| crystal | symmetry | case | method | remark | result |
|---|---|---|---|---|---|
| TaV2MoSe6 | R3 | +2.25% biaxial strain in the (0001) plane, other dimensions held | DFT-PBE | doubtful | mean distance to the nearest neighbour 2.572 Å; shortest distance from V to its first shell of neighbours 2.576 Å; longest distance from V to its first shell of neighbours 2.911 Å |
| ordered Ge1.5Si1.5N4 | Imm2 | +2.25% axial strain along [100] at fixed cross-section | DFT-PBE | - | mean distance to the nearest neighbour 1.884 Å; shortest distance from N to its first shell of neighbours 1.831 Å; longest distance from N to its first shell of neighbours 2.018 Å |
| Ge8SSe7 | Cm | +2.4% biaxial strain in the (001) plane, other dimensions held | rev-vdW-DF2 | - | mean distance to the nearest neighbour 2.555 Å; shortest distance from S to its first shell of neighbours 2.446 Å; longest distance from S to its first shell of neighbours 2.505 Å |
| ZrV2SSe5 | P3m1 | -3.6% biaxial strain in the (0001) plane, other dimensions held | PBE+D3(BJ) | - | mean distance to the nearest neighbour 2.499 Å; shortest distance from Se to its first shell of neighbours 2.476 Å; longest distance from Se to its first shell of neighbours 2.640 Å |
| Ag2CuSn intermetallic | Pmn21 | +2.25% shear deformation between [001] and [100] | DFT-PBEsol | - | mean distance to the nearest neighbour 2.799 Å; shortest distance from Sn to its first shell of neighbours 2.800 Å; longest distance from Sn to its first shell of neighbours 2.970 Å |
| WSeTe | - | 2D sheet, +1.5% in-plane biaxial strain | DFT-PBE | - | mean distance to the nearest neighbour 2.629 Å; height between the outermost atoms 3.457 Å; shortest distance from W to its first shell of neighbours 2.576 Å; longest distance from W to its first shell of neighbours 2.736 Å |
| SnSi2O6 | C2 | -1.5% axial strain along [100] at fixed cross-section | DFT-PBE | - | mean distance to the nearest neighbour 1.668 Å; shortest distance from Sn to its first shell of neighbours 1.951 Å; longest distance from Sn to its first shell of neighbours 1.952 Å |
| Pb6SeTe5 | P2/m | +4.5% shear strain between [100] and [001] | DFT-PBEsol | - | mean distance to the nearest neighbour 3.113 Å; shortest distance from Se to its first shell of neighbours 3.028 Å; longest distance from Se to its first shell of neighbours 3.138 Å |
| Ga2AlN3 | P3m1 | +2.4% uniaxial strain along [11-20], other dimensions held | DFT (LDA) | - | mean distance to the nearest neighbour 1.913 Å; shortest distance from Ga to its first shell of neighbours 1.929 Å; longest distance from Ga to its first shell of neighbours 1.952 Å |
| Ge2Se3S | - | sheet | DFT-PBE | - | mean distance to the nearest neighbour 2.526 Å; height between the outermost atoms 3.059 Å; lattice constant a 7.158 Å; mean distance from the Ge site to its 6 nearest neighbours 2.546 Å |
| ScTaO2 | Pnnm | +1% biaxial strain in the (100) plane, other dimensions held | DFT-PBEsol | - | mean distance to the nearest neighbour 2.253 Å; shortest distance from O to its first shell of neighbours 2.253 Å; longest distance from O to its first shell of neighbours 2.258 Å |
| GeNi2O4 | I-42m | lattice fixed to that of GeCu2O4 | DFT-PBE | - | mean distance to the nearest neighbour 1.856 Å; mean distance from the Ni site to its 4 nearest neighbours 1.964 Å |
| GeBiSbS4 | - | 2D sheet, +0.5% in-plane biaxial strain | DFT-PBEsol | - | mean distance to the nearest neighbour 2.687 Å; height between the outermost atoms 9.585 Å; shortest distance from S to its first shell of neighbours 2.653 Å; longest distance from S to its first shell of neighbours 2.953 Å |
| scandium orthotantalate | P-4m2 | lattice fixed to that of YTaO4 | DFT-PBE | - | mean distance to the nearest neighbour 2.035 Å; mean distance from the Sc site to its 4 nearest neighbours 2.082 Å |
| CrVAs2Cl2 | P-6m2 | on the lattice of CrTaAs2Cl2 | rev-vdW-DF2 | - | mean distance to the nearest neighbour 2.436 Å; mean distance from the V site to its 6 nearest neighbours 2.500 Å |
| yttrium gold arsenide (YAuAs2) | P4/nmm | lattice fixed to that of YCuAs2 | DFT-PBE | - | mean distance to the nearest neighbour 2.793 Å; mean distance from the Au site to its 8 nearest neighbours 2.772 Å |
| hafnium zirconium nitride (HfZr2N3) | I4/mmm | +1.6% axial strain along [001] at fixed cross-section | DFT-PBEsol | - | mean distance to the nearest neighbour 2.252 Å; shortest distance from Hf to its first shell of neighbours 2.235 Å; longest distance from Hf to its first shell of neighbours 2.267 Å |
| ordered Ge0.5Si0.5O2 | P21 | lattice fixed to that of SnSiO4 | DFT-PBEsol | - | mean distance to the nearest neighbour 1.644 Å; mean distance from the Ge site to its 4 nearest neighbours 1.741 Å |
| cobalt nickel silicide (Co3NiSi8) | Cmmm | +1% biaxial strain in (001), no Poisson relaxation | DFT (LDA) | - | mean distance to the nearest neighbour 2.299 Å; shortest distance from Co to its first shell of neighbours 2.296 Å; longest distance from Co to its first shell of neighbours 2.316 Å |
| hafnium zirconium titanium oxide (HfZrTi2O8) | Pm | +4.5% shear deformation between [001] and [010] | DFT-PBEsol | - | mean distance to the nearest neighbour 1.882 Å; shortest distance from Ti to its first shell of neighbours 1.787 Å; longest distance from Ti to its first shell of neighbours 2.006 Å |
| Ge2As2Te5 | P-3m1 | +2% biaxial strain in the (0001) plane, other dimensions held | rev-vdW-DF2 | - | mean distance to the nearest neighbour 2.947 Å; shortest distance from Ge to its first shell of neighbours 2.992 Å; longest distance from Ge to its first shell of neighbours 3.018 Å |
| Zn3Se2Te | P-3m1 | lattice fixed to that of Sn3Se2Te | DFT (r2SCAN) | - | mean distance to the nearest neighbour 3.011 Å; mean distance from the Zn site to its 6 nearest neighbours 3.072 Å |
| zirconium titanium tin sulfide (ZrTi2SnS8) | - | 2D sheet, +2% in-plane biaxial strain | DFT-PBEsol | - | mean distance to the nearest neighbour 2.449 Å; height between the outermost atoms 3.161 Å; shortest distance from Ti to its first shell of neighbours 2.345 Å; longest distance from Ti to its first shell of neighbours 2.553 Å |
| potassium lanthanum titanium oxide (KLaTi2O6) | P4/mmm | +2% biaxial strain in (001), no Poisson relaxation | DFT (LDA) | - | mean distance to the nearest neighbour 2.097 Å; shortest distance from La to its first shell of neighbours 2.647 Å; longest distance from La to its first shell of neighbours 2.778 Å |